Calculated properties

clean Si0.5Ge0.5(001) 2x1, reaction Si2H6(g) → Si2H5* + H* (dissociative adsorption) at the two atoms of one dimer (bare Si and bare Si), 2.46 nm² cell | transition-state theory on r²SCAN+rVV10 (remark: this method missed its lab check on barriers; one random arrangement of the alloy) | log rate (base 10, s⁻¹ per free site) with the gas at 1 Torr as the initial state, at 400 °C: 3.8 | log rate (base 10, s⁻¹ per free site) with the gas at 1 Torr as the initial state, at 600 °C: 3.4 | log rate (base 10, s⁻¹ per free site) with the gas at 1 Torr as the initial state, at 800 °C: 3.1 | log rate (base 10, s⁻¹ per free site) with the gas at 1 Torr as the initial state, at 1000 °C: 2.9 | log k (base 10, s⁻¹) referenced to the adsorbed state, T = 400 °C: 10.0 | log k (base 10, s⁻¹) referenced to the adsorbed state, T = 600 °C: 10.5